formula & space group & system & method & remark & result \\
\hline
AlN & - & osmium incorporated on the aluminum sublattice, charge -2, spin 3/2, about C3v symmetry, nucleus: Al with 4 N at 1.82 to 1.93 Å, 2.84 Å from the atom with the most spin, mean of 3 alike & DD-PBE0 on HSE06 geometries & - & quadrupole coupling eQVzz/h of ²⁷Al -6.28 MHz; net spin on the atom (in its Voronoi cell) 0.030 electrons \\
Ru & P6$_3$/mmc & ordered alloy with Mo substituting for 1 of 16 Ru atoms, electrically neutral P$\bar{6}$m2 cell of Ru$_{15}$Mo, tensile test along [0001], fully relaxed apart from the imposed strain & r2SCAN & - & strain energy (at 11% tensile strain) 236.4 meV/atom; strain energy (at 11.4% tensile strain) 249.7 meV/atom; strain energy (at 11.8% tensile strain) 263.4 meV/atom; strain energy (at 12.5% tensile strain) 289.2 meV/atom \\
a-MgAl$_2$O$_4$ & - & one Ne atom, at one cell's bottleneck, in a ring of 4 Al, 1 Mg and 5 O atoms, centred 1.38 Å from the nearest atom of the undisturbed glass, closest contact Ne to O 2.18 Å & r2SCAN+rVV10 & not checked against measurements; a learned potential made the glass; bonds of the glass change & barrier to permeation (highest point of the easiest path through the glass, relative to the free gas) 2.63 eV; barrier to diffusion (highest point of the easiest path through the glass, relative to the lowest site) 2.16 eV; zero-point correction to the barrier to permeation 0.04 eV \\
GaAs & - & arsenic–zinc defect pair ($\mathrm{As_{Ga}}$–$\mathrm{Zn_{Ga}}$), energetically preferred configuration in each charge state & DD-r2SCAN & - & transition level above valence band (0/-1) 1.06 eV; pressure coefficient of the transition level's height above the valence band (0/-1) 23 meV/GPa; pressure coefficient of the transition level's depth below the conduction band (0/-1) 91 meV/GPa \\
amorphous SiO2 with 4.1 Si-CH3 per nm² & - & Hf atom (in C12H28HfO4; bonded to 4 O, and to O of the surface) of reacted Hf(OiPr)4 (split into C9H21HfO3 (on O) and C3H7O (on Si)), coverage 0.34 per nm² & r2SCAN+rVV10 & one small patch, and a learned potential made the glass; other products may be lower & shortest bond length Hf-O 1.93 Å; longest bond length Hf-O 2.54 Å; bond length Hf-O (to the surface) 2.00 Å; height above the adsorbate-free surface's top heavy atom 1.0 Å \\
(110) surface of molybdenum with a 2×1 superstructure of oxygen in threefold hollows at half-monolayer coverage & - & C atom (in C4H10N; bonded to 3 H and C; C-C 1.52 Å) of reacted Hf(NEt2)4 (split into C12H30HfN3 (on O) and C4H10N (on Mo)), adsorbate coverage of 0.55 per nm² & r2SCAN ΔSCF on r2SCAN+rVV10 geometries & its lab check passed, but had no case like this; other products may be lower & core-level C 1s binding energy (from the Fermi level, calibrated to one measured line) 284.58 eV \\
a-Al$_3$O$_3$N & - & one N2 molecule, most stable site in a single supercell, center 2.08 Å from the nearest unperturbed host atom, shortest guest–host distance d(N–O) = 2.34 Å, static & r2SCAN+rVV10 & a learned potential made the glass; for the intact gas, which may also react with the glass & Bader charge of the molecule -0.19 e; bond length in the molecule 1.118 Å; largest displacement of an atom of the glass 0.51 Å; strain energy of the glass 0.54 eV \\
Sc-O bond breaking by HF$_2$⁻(aq) in Sc$_2$O$_3$ modeled as a Sc(OH)$_2$(H$_2$O)-OSc(OH)$_2$(H$_2$O) cluster & - & pathway with the entering group first bound to the metal, at 1 M etchant with 3 more explicit waters & ωB97M-V/SMD//B3LYP-D4 & this method missed its lab check; includes the metal's uptake of water; the metal may hold too few waters; forms with a further bridge, which can be much lower, were left out & Gibbs energy of the reactant complex relative to the separated reactants (25 °C) -80.6 kJ/mol; Gibbs energy of the first transition state relative to the separated reactants (Sc-F forms, 25 °C) -53.4 kJ/mol; Gibbs energy of the second transition state relative to the separated reactants (Sc-F forms, 25 °C) -86.3 kJ/mol; Gibbs energy of the third transition state relative to the separated reactants (Sc-O breaks, 25 °C) -95.6 kJ/mol \\
NbB$_2$ & P6/mmm & gallium incorporated on the niobium sublattice & RPBE on r2SCAN geometries & not checked against measurements & solution energy (against bulk Ga and bulk Nb) 4.24 eV \\
amorphous Ga-Zn-O with Ga:Zn = 5:1 & - & Ga atom (bonded to 4 O; to 5 O without the defect; 2.04 Å from the defect) at an O vacancy holding two H (charge +2; as one H on metal and a hydroxyl; the missing O was bonded to 3 Ga; nearest metals Ga at 1.9 Å, Ga at 2.0 Å, Ga at 2.1 Å, Zn at 3.0 Å and Ga at 3.1 Å) & HSE06 on r2SCAN geometries & such values missed their lab check; a learned potential made the glass & quadrupole coupling C_Q of ⁷¹Ga -22.8 MHz \\
cubic BAs & F-43m & Si on As's site next to interstitial H, charge 0, Cs symmetry, local vibrational mode: the 9th highest of 9, in a phonon gap & r2SCAN & - & share of the mode's kinetic energy (on the defect's Si) 0.45; share of the mode's kinetic energy (on a nearby As, the highest in share of 3 such) 0.09; share of the mode's kinetic energy (on a nearby As, the 2nd highest in share of 3 such) 0.08; share of the mode's kinetic energy (on a B 1.98 Å from the defect's Si, the higher in share of 2 such) 0.05; share of the mode's kinetic energy (on the defect's H) 0.04; share of the mode's kinetic energy (on a B 1.98 Å from the defect's Si, the lower in share of 2 such) 0.04 \\
amorphous Ga-Zn oxide (Ga:Zn = 2:1) & - & Ga atom (bonded to 4 O; to 5 O without the defect; 3.65 Å from the defect) at interstitial H (charge -1; as H on metal; nearest metals Ga at 1.6 Å, Ga at 2.7 Å, Zn at 3.0 Å, Zn at 3.0 Å and Ga at 3.1 Å) & LAK on r2SCAN geometries & such values missed their lab check; a learned potential made the glass; usually not the lowest form at this charge & quadrupole coupling C_Q of ⁷¹Ga -9.0 MHz \\